1. In2Sc2YN5 (Cm, no. 8): PBEsol cell volume per atom 12.4 Å^3/atom
2. SnGeSi10 (Cm), -3.6% biaxial strain in the (010) plane: MACE-MPA-0 (machine-learned potential) strain energy per atom 28.99 meV/atom, avg. in-plane stress (+ = tension) -5.899 GPa
3. CuIn3 (P63/mmc): PBEsol cell volume per atom 21.9 Å^3/atom
4. Al2BiLa3O9 (P4/mmm, no. 123): r2SCAN (remark: doubtful) average DOS within approximately ±0.4 eV of the Fermi level 0.253 states/eV per atom